Simulation summary

1. Li2CrOBr5 (Cm): PBEsol computed band gap 1.07 eV